{"formula": "CdZn2Se3", "sg": "P3m1", "case": "+1.5% uniaxial strain along [11-20]", "xc": "DFT-LDA", "computed band gap E_g [eV]": 0.50}